Computed values

With transition-state theory on r2SCAN+rVV10, we obtain for the reaction GeH2* → GeH* + H* (decomposition of an adsorbed fragment; the group's H moves to a surface Si atom that is two bonds from its site) bridging the two atoms of one dimer (Si and Si) on otherwise clean Si(001)-2×1 (2.36 nm² cell) (remark: this method missed its lab check on barriers; the path was followed in a higher electronic state) a common logarithm of the reaction rate constant over the barrier (s⁻¹) at T = 400 °C of 7.5, a common logarithm of the reaction rate constant over the barrier (s⁻¹) at T = 600 °C of 8.8, a common logarithm of the reaction rate constant over the barrier (s⁻¹) at T = 800 °C of 9.6 and a common logarithm of the reaction rate constant over the barrier (s⁻¹) at T = 1000 °C of 10.1.
Calculations on methoxo(methyl)bis(methylcyclopentadienyl)hafnium adsorbed on AlN(0001) with 3/4 ML NH2 and 1/4 ML NH3 on the top-layer Al atoms (simulation cell cross-section 1.00 nm²) with transition-state theory on ωB97M-V//r2SCAN+rVV10 (remark: not checked against measurements; the polar slab has an unscreened field) yield an Arrhenius activation energy of molecular desorption at 250 °C of 0.83 eV, a log10(k_des/s⁻¹) for molecular desorption at 150 °C of 8.2, a log10(k_des/s⁻¹) for molecular desorption at 250 °C of 10.1, a log10(k_des/s⁻¹) for molecular desorption at 350 °C of 11.4 and a log10(k_des/s⁻¹) for molecular desorption at 450 °C of 12.3.
Calculations on a Ga atom (bonded to 4 O; 2.71 Å from the defect) at interstitial H (charge -1; as H on metal; nearest metals Zn at 1.6 Å, Zn at 1.7 Å, Ga at 2.7 Å, In at 2.9 Å and In at 3.3 Å) in amorphous InGaZnO4 quenched at 3 K/ps with r²SCAN (remark: such values missed their lab check; a learned potential made the glass; usually not the lowest form at this charge) yield a ⁷¹Ga quadrupolar coupling constant C_Q of 19.5 MHz and an EFG asymmetry parameter η of 0.38.
Calculations on adsorbed MoF2 + adsorbed H → adsorbed MoF + adsorbed HF on Si-terminated Mo3Si(110) with r2SCAN+rVV10//rev-vdW-DF2 (remark: this method puts whole depositions too far uphill) yield an energy of reaction with all species adsorbed separately of 0.57 eV.
With a mean-field microkinetic model on rev-vdW-DF2 (worse than guessing on published processes), we obtain for an AB-type thermal ALD process (A = TiF4, B = Si2H6) for TiSi2 on Si-terminated TiSi2(111) in the C54 structure (doses: 10 Pa for 2 s then 100 Pa for 10 s, with 5 s purges) (remark: this model missed its lab check; some by-products' volatility is assumed; saturation is unsure, as dense layers rebuild the surface; rests on which adsorbates are assumed to crowd each other; a dose's limit may be the assumed depth at some temperatures) a minimum temperature of the ALD window, scanned from 50 to 400 °C of 275 °C and a highest temperature of the ALD window, scanned from 50 to 400 °C of 400 °C.
Calculations on the initial uptake of WF6 after the inhibitor butanethiol (100 Pa; a full layer wherever it stays) on adsorbate-free TiN(100) paired with non-crystalline SiO2 bearing 4.1 OH per square nanometre (under 10 Pa of precursor) with transition-state theory on rev-vdW-DF2//r2SCAN+rVV10 (no better than guessing on published processes) (remark: this method missed its lab check on sticking probabilities; first steps on ideal surfaces, not a film's selectivity; one patch of a glass that a learned potential made; the limits are for a further step that takes 1 s or no time; the slab has a lower form; this approach missed its lab check on selectivity; uptake on TiN(100) may be too high) yield a log₁₀ of uptake rate on TiN(100) over SiO2 (lower limit, 250 °C) of -15.7, a log₁₀ of uptake rate on TiN(100) over SiO2 (lower limit, 400 °C) of -13.8, a log₁₀ of uptake rate on TiN(100) over SiO2 (lower limit, 550 °C) of -13.5, a log10 of the TiN(100)/SiO2 uptake rate ratio, upper limit, at 250 °C of -14.0, a log10 of the TiN(100)/SiO2 uptake rate ratio, upper limit, at 400 °C of -10.8 and a log10 of the TiN(100)/SiO2 uptake rate ratio, upper limit, at 550 °C of -8.8.
Calculations on an O atom (neighbours Ga at 1.84 Å (which has 4 O), Ga at 1.88 Å (5 O), In at 2.15 Å (6 O)) in amorphous In-Ga-Zn-O (In:Ga:Zn = 1:3:2) (defect-free, melt-quenched sample 3, broadened by 1 eV, energy scale aligned to the experimental peak of ZnO) with r2SCAN with half a core hole (remark: such values missed their lab check; a learned potential made the glass) yield a leading-edge position of the O K-edge XAS at σ_abs = 0.25 Mb of 532.38 eV, an O K-edge XAS intensity-weighted average energy (IWAE, 528–548 eV) of 539.13 eV, an O K-edge XAS peak position (1st of 2 peaks) of 534.1 eV and an O K-edge absorption peak energy (2nd of 2 peaks) of 538.4 eV.
Calculations on Ca2TiO4 (Ruddlesden-Popper) (P42/ncm film in (001) orientation, strained +2% along both in-plane directions) with HSE06 on r2SCAN+rVV10 geometries (remark: not checked against measurements) yield a calculated band gap Eg of 3.73 eV.
With ωB97M-V//ωB97X-D3(BJ), we obtain for gaseous AlF3(NCMe) (name: (acetonitrile)trifluoroaluminium) a C(2p) character of the attached electron's orbital at the anion's equilibrium geometry of 37 %, a N(2p) character of the attached electron's orbital at the anion's equilibrium geometry of 36 %, a C(2s) character of the attached electron's orbital at the anion's equilibrium geometry of 12 %, a H(1s) character of the attached electron's orbital at the anion's equilibrium geometry of 5 %, a proportion of the additional electron's orbital in the relaxed negative ion not described by the free atoms' occupied shells of 7 % and a r_rms of the extra electron's orbital in the relaxed anion of 1.7 Å.
With scalar-relativistic r2SCAN, we obtain for the Cr + W system (two neutral atoms in free space) (lowest-energy electronic state found) a HOMO level at 1.3 Å separation of -3.89 eV, a HOMO level at 1.4 Å separation of -4.05 eV, a HOMO level at 1.5 Å separation of -4.27 eV, a HOMO level at 1.6 Å separation of -4.53 eV, a HOMO level at 1.8 Å separation of -4.18 eV and a HOMO level at 2 Å separation of -4.00 eV.
Calculations on the reaction Ru(C2H5)Cp(CO)2* → Ru(CH3CH)Cp(CO)2* + H* on Ru(10-11) with optB88-vdW//rev-vdW-DF2 (remark: the same calculation in rev-vdW-DF2 missed its lab check) yield a reaction barrier measured from the adsorbed reactant of 0.48 eV and a transition-state energy relative to the gas-phase reactant of -2.68 eV.
With r²SCAN, we obtain for a freestanding 0.76-nm-thick (110)-oriented thin film of copper [Fm-3m, no. 225] (thickness: 6 atomic layers, adsorbate: H (ordered, top side only), coverage: 5.5 atoms/nm²) (remark: not checked against measurements) an adsorption energy per H atom relative to ½ H2 (negative = bound, no ZPE) of -0.29 eV.
With binary-encounter-Bethe (BEB) theory on Hartree-Fock orbitals with an ωB97M-V threshold, we obtain for gaseous Ca(O2CH) (name: (formato)calcium) (remark: not checked against measurements) an electron-impact total ionization cross section (TICS) at 50 eV of 8.19 Å², an electron-impact total ionization cross section (TICS) at 70 eV of 8.26 Å², an electron-impact total ionization cross section (TICS) at 100 eV of 7.84 Å², an electron-impact total ionization cross section (TICS) at 200 eV of 6.16 Å², an electron-impact total ionization cross section (TICS) at 500 eV of 3.64 Å² and an electron-impact total ionization cross section (TICS) at 1000 eV of 2.22 Å².
With r2SCAN-D4//PBE0-D3(BJ), we obtain for the gas-phase reaction Ba(Me-amd)2 + H2O → Ba(OH)(Me-amd) + HMe-amd (Me-amd: N,N'-dimethylacetamidinato) (remark: not checked against measurements) a ΔH_rxn at 298 K of 7.3 kJ/mol.
With RPBE//rev-vdW-DF2, we obtain for the reaction Sc(MeCp)3(g) + 3/2 [AlCl3]2(g) + 3 H2(g) → Al3Sc(s) + 3 cyclo[C(CH2)CHCHCHCH](g) + 9 HCl(g) (remark: this method missed its lab check, putting depositions too far uphill) a reaction energy from total electronic energies of 14.37 eV, a Gibbs free energy of reaction at 200 °C and 1 bar partial pressure of each gas of 9.27 eV, a Gibbs free energy of reaction at 300 °C and 1 bar partial pressure of each gas of 8.32 eV and a Gibbs free energy of reaction at 400 °C and 1 bar partial pressure of each gas of 7.38 eV.
Calculations on the gas-phase dissociative ionization e⁻ + BaMe2 → BaMe⁺ + CH3 + 2 e⁻ with CCSD(T)//ωB97X-D3(BJ) (remark: not checked against measurements) yield a thermodynamic threshold (T = 0 K) of 6.67 eV.